Calculated properties

formula & space group & system & method & remark & result \\
\hline
a-In-Zn-O (cation ratio In:Zn = 1:2) & - & O atom (bonded to 4 Zn; 3.32 Å from the defect) at an O vacancy holding one H (charge -1; as H on metal; the missing O was bonded to 3 Zn; nearest metals Zn at 1.7 Å, Zn at 1.7 Å, Zn at 2.8 Å, Zn at 3.1 Å and In at 3.1 Å) & r²SCAN & not checked against measurements; a learned potential made the glass; it may ionize in a larger cell; metals trap two of the electrons, and in HSE06 such forms are almost never as stable as charge +1; includes a lasting rearrangement of the glass; without the cell's charged background, about 0.2 eV higher per unit of positive charge; with the core hole its sign may differ & O 1s BE shift (initial state only) vs. mean O BE of the defect-free film -0.38 eV; initial-state O 1s core-level shift (CLS) from the same atom's binding energy in the pristine structure -0.28 eV \\
Y₂O₃ (amorphous) & - & one triplet O2 molecule, TS structure, migration bottleneck in one model cell, d(center–nearest atom) = 1.6 Å in the pristine glass, shortest contact r(O···O) = 2.18 Å & r2SCAN+rVV10 & a learned potential made the glass; bonds of the glass change; the search can miss sites where the gas takes an electron or reacts; for the intact gas, which may also react with the glass; the gas reacts beyond the saddle; counted from a lower form of the glass; the gas is partly an ion, which semilocal DFT favours; some of the gas's spin passes to the glass; one of the path's saddles is unconfirmed, so the barrier may be too low; a lower path may be missing & highest harmonic eigenfrequency of the guest with the glass immobilised 1190 cm-1; rigid-host harmonic frequency ω of guest mode 2 (in descending order of frequency) 400 cm-1; 3rd highest harmonic normal-mode frequency of the gas species with the glass network fixed 380 cm-1; 4th highest harmonic frequency of the guest (host atoms fixed) 300 cm-1; 5th highest harmonic frequency of the guest (host atoms fixed) 280 cm-1 \\
pristine (0001) surface of hexagonal La₂O₃ & - & ordered monolayer of the carboxylic acid C11H5F17O2 (R-COOH → RCOO* + H*, R = 1H,1H,2H,2H-perfluorodecyl, H* on a surface anion), areal density 2.49 nm⁻², 1-molecule supercell & rev-vdW-DF2 & this kind of calculation missed its lab check; includes a rearrangement of the surface & monolayer height, measured from the uncoated surface's highest atom to the molecules' highest atom with H omitted 10.9 angstrom \\
the reaction Rh(CH2CHCH2)(CO)2* → Rh(CO)2* + CH2CHCH2* on Si-terminated MnP-type RhSi(011) (axes b < a < c) precovered with 3.8 CH2CHCH2 per nm² & - & 1.58 nm² cell & r2SCAN+rVV10//rev-vdW-DF2 & the same calculation in rev-vdW-DF2 missed its lab check on clean surfaces' barriers; the layer has a lower arrangement that the search missed; the saddle has no imaginary mode on a rigid slab; the surface itself rearranges; any barrier to entering the layer is left out & apparent activation barrier, referenced to the gas-phase reactant -1.61 eV \\
orthorhombic Al₆Re & Cmcm & off-center substitutional Cl at the Al site, aluminum site at Wyckoff position 8e & PBEsol + defect scattering theory & not checked against measurements; only the initial slope, as a whole at.% may add far less & Δρ_0,avg/c in the dilute limit 68.7 μΩ cm per at.% \\
RuO2 & P42/mnm & rutile-type structure, in tension along [100], other stresses relaxed & r²SCAN & run without spin, though a magnetic state lies lower at the highest stress; past the first instability in r2SCAN & smallest Christoffel matrix eigenvalue ρv² over all directions at 17.5% tensile strain 61.4 GPa; smallest Christoffel matrix eigenvalue ρv² over all directions at 20% tensile strain 55.7 GPa; smallest Christoffel matrix eigenvalue ρv² over all directions at 22.5% tensile strain 51.0 GPa; smallest Christoffel matrix eigenvalue ρv² over all directions at 25% tensile strain 38.3 GPa \\
CH3 adsorbed on Mo(321) precovered with 2.4 (Cp) per nm² & - & 1.67 nm² cell & RPBE//rev-vdW-DF2 & the same calculation in rev-vdW-DF2 missed its lab check on clean surfaces; the layer has a lower arrangement that the search missed; the clean surface was searched harder than the layer; the clean surface's cell may differ in width & ΔE_ads relative to the clean surface (positive = weaker adsorption) 0.66 eV \\
hexagonal vanadium disilicide (VSi₂) & P6₂22 & migration of the P interstitial, via a kick-out step in which P replaces a lattice Si atom & r2SCAN+rVV10 on rescaled r2SCAN geometries & not checked against measurements; a lower path may have been missed & activation barrier for 3D migration neglecting zero-point vibrational energy 1.50 eV; energy barrier to diffusion in 3D with zero-point vibrational energy from r2SCAN 1.46 eV \\
a-In-Zn-O (cation ratio In:Zn = 1:5) & - & Zn atom (bonded to 5 O; 2.81 Å from the defect) at interstitial H (charge +1; as a hydroxyl; nearest metals Zn at 2.3 Å, Zn at 2.4 Å, Zn at 2.5 Å, Zn at 2.5 Å and Zn at 2.8 Å) & r²SCAN & not checked against measurements; a learned potential made the glass; without the cell's charged background, about 0.2 eV higher per unit of positive charge; with the core hole its sign may differ & Zn 1s BE shift (initial state only) vs. mean Zn BE of the defect-free film -0.09 eV; initial-state Zn 1s core-level shift (CLS) from the same atom's binding energy in the pristine structure 0.04 eV \\
wurtzite-structure AlN containing 16.7 at.% zinc and 16.7 at.% silicon relative to total cations & - & uniform switching path through layered-hexagonal, (0001) film, ε_biax = -1%, one quasirandom Al₃₂Zn₈Si₈N₄₈ cell & PBEsol & not checked against measurements & switching barrier E_b 536.1 meV per formula unit; reaction energy of polarization switching, E_final − E_initial, without dopant rearrangement 0.3 meV per formula unit; P_sp (half the switching charge along c) 142.0 μC cm⁻² \\
4H-carborundum & - & As on the Si site complexed with vanadium on the Si site, global-minimum configuration found for each charge state & HSE06 & the pair may not be bound; not checked against measurements & V_rel (q = +2, E_F = VBM) 3.9 Å3; relaxation volume at charge +2, Fermi level at the bottom of the conduction band 4.7 Å3; change in formation energy per unit tensile biaxial strain in the (001) plane for charge state +2 with the Fermi level at the valence band maximum -190 meV/%; dE_f/dε for uniaxial stress ∥ [100] (ε > 0 in tension, q = +2, E_F = E_VBM, min. over orientations) -76 meV/%; maximum strain derivative of the defect formation energy over orientations, uniaxial tension along [100], charge state +2, Fermi level at the VBM -75 meV/% \\
reaction Mo(N(CH3)2)4* + H* → Mo(N(CH3)2)3* + HN(CH3)2* on Mo/Si-terminated tetragonal MoSi2(110) & - & - & harmonic transition-state theory on rev-vdW-DF2 & this method missed its lab check on barriers; the saddle is only one stage's, and another may be higher; DFT didn't follow the whole path & log10 of the forward rate constant in site⁻¹ s⁻¹ at 200 °C and unit coverages -0.9; log10 of the forward rate constant in site⁻¹ s⁻¹ at 300 °C and unit coverages 1.5; log10 of the forward rate constant in site⁻¹ s⁻¹ at 400 °C and unit coverages 3.3; 300 °C reverse rate constant per site at unit coverages, log10(k/s⁻¹) -6.5 \\
rutile GeO2 (P42/mnm) with W on 6.25% of the Ge sites (2.2×10²¹ cm⁻³) & - & periodic array of neutral dopants, at the undoped r2SCAN lattice, site symmetry mmm & r²SCAN & not checked against measurements; another form is close in energy, and other methods may prefer it; dopant states pin the Fermi level, so the carrier count is an estimate & change in Fermi level penetration into the conduction band caused by the spin–orbit interaction (undoped host, rigid-band model, matched electron concentration) 0.000 eV \\
cubic gallium(III) arsenide (GaAs) & F4̄3m & Cr_Ga at the perfect screw dislocation, Burgers vector 1/2⟨110⟩, line along ⟨110⟩, core structure: glide set, reconstructed with a double period, one defect per 16.0 Å of line & r²SCAN & - & shortest interatomic distance to Cr at the core in charge state -1 2.49 angstrom; Loewdin partial charge of the chromium atom at the dislocation core, for overall defect charge -1 0.83 e; Hirshfeld μ(Cr), core site, charge state -1 3.68 μ_B; distance of the lowest-energy site from the dislocation core centre, charge state -1 2.8 angstrom; excess Voronoi volume, in the undecorated dislocation core, of the lowest-energy site for defect charge -1 5.6 % \\
CH3CH(CH2)NCCH3 adsorbed on Co/Si-terminated CoSi2(110) & - & - & optB88-vdW//rev-vdW-DF2 & the same calculation in rev-vdW-DF2 missed its lab check & formation energy w.r.t. CH₄(g) + NH₃(g) + H₂(g) 3.42 eV \\
cleavage of the Hf–O bond by H₃PO₄ in water for the Hf(OH)F₂-OHf(OH)₃ cluster model of HfO₂ & - & explicit solvation by 3 extra H2O, etchant conc. 1 M, alternate mechanism to the lowest found, via initial addition of the new ligand to the metal & r2SCAN-D4/SMD//B3LYP-D4 & this method missed its lab check; the metal has fewer neighbors than in many solids, so may react far more easily than its film; the metal may hold too few waters; ωB97M-V's barriers on metals are below measured ones; forms with a further bridge, which can be much lower, were left out & ΔG‡ at 25 °C (maximum rise in G from the reactants or any prior minimum) 56.3 kJ mol⁻¹ \\
gas-phase reaction Ru(EtCp)(dmpd) + Si(NH2)4 → Ru(dmpd)(NH2) + Si(NH2)3(cyclo[C(CH2CH3)CHCHCHCH]) & - & second reactant: a molecular model of an amino group; surface modeled: silicon nitride; dmpd: 2,4-dimethylpentadienyl & PW6B95-D3(BJ)//ωB97X-D3(BJ) & not checked against measurements; another of the model's groups binds in the highest saddle, which may lie too low; a lower saddle may exist & H(TS) − ΣH(isolated starting reactants) at 298 K for step 1 of 2 on the singlet path 192.2 kJ mol⁻¹ \\
amorphous HfO₂/monolayer WSe₂ stack & - & added Cl atom (bonded to 1 Hf at 2.38 Å; 1.2 Å into the amorphous HfO2 from the interface) at an O dangling bond (backed by one Hf) with Cl in place of the O (charge 0; 1.2 Å into the amorphous HfO2 from the interface) in a stack & PBEsol ΔSCF on HSE06+D3(BJ) geometries & atoms' shifts narrowly missed their lab check; one small model of the interface & Cl 2p3/2 core binding energy relative to E_V of monolayer WSe₂, with one-line calibration to experiment 197.49 eV \\
periclase (magnesia) & - & interstitial N atom, charge state -1 & HSE06 (partly with r2SCAN force constants) + T-matrix & not checked against measurements; the defect's scattering is probably a little low; a charged defect's resonance can depend on the cell's size & f_res,min from the phonon scattering phase shifts, sharp or broad resonance 5.3 THz \\
polar orthorhombic Hf₀.₅Zr₀.₅O₂ (No. 29) with 3.12% of the anions replaced by N and 1.56% of the O sites vacant to balance charge & - & (111) film, -2% biaxial strain, one Hf₁₆Zr₁₆O₆₁N₂ SQS, lowest-barrier unconstrained switching path found, 32 f.u. & LDA & not checked against measurements & switching barrier E_b 32.2 meV per formula unit \\
Si3N4 on the polar faces of Al0.25Ga0.75N & - & Ga atom (bonded to 4 N at 1.94 to 1.96 Å; 4.3 Å from the defect's centre; 5.9 Å into the Al0.25Ga0.75N from the interface at the metal face (0001) of Al0.25Ga0.75N) at interstitial H (charge +1; 3.9 Å into the Al0.25Ga0.75N from the interface at the metal face (0001) of Al0.25Ga0.75N) in a stack & PBEsol ΔSCF on HSE06 geometries & atoms' shifts narrowly missed their lab check; one small model of the interface & Ga 2p BE shift vs. the same atom without the defect 0.25 eV; initial-state Ga 2p binding energy shift relative to the same atom in the defect-free structure 0.25 eV; final-state contribution to the Ga 2p core-level shift relative to the same atom without the defect 0.00 eV \\
cassiterite (stannic oxide) & - & Mg on the Sn site, total magnetic moment 2 μB for q = 0 and 1 μB for q = -1 & HISS & such values missed their lab check & classical (Franck-Condon) emission energy for radiative electron capture at charge 0 0.95 eV; E_abs for electron photoemission to the conduction band from q = -1 (vertical) 3.81 eV; vertical photoluminescence energy for hole capture at charge -1 0.24 eV; vertical excitation energy from the VBM to the defect level, initial charge state 0 3.10 eV \\
hexagonal titanium (Ti) & P6₃/mmc & Ti-site Sc at the energy barrier top for 1/3[1̄21̄0] shear on (101̄0) & r²SCAN & this method probably overstates the magnetism & nearest-neighbour distance of Sc at the site closest to the fault plane 2.757 angstrom; d_NN(Sc) far from the fault 2.925 angstrom \\
H₂O₂-induced Ti–N bond breaking without O–O dissociation at an oxidized titanium nitride surface in water (cluster model: Ti(OH)₃-NH₂) & - & with 3 extra explicit water molecules and 1 M etchant, route where the new group first attaches to the metal & r2SCAN-D4/SMD//B3LYP-D4 & this method missed its lab check; the metal has fewer neighbors than in many solids, so may react far more easily than its film; the metal may hold too few waters; ωB97M-V's barriers on metals are below measured ones & ΔG‡ at 25 °C (maximum rise in G from the reactants or any prior minimum) 40.8 kJ mol⁻¹; log10 k (Eyring, per bond, k in s⁻¹, 25 °C, 1 M etchant) 5.7 \\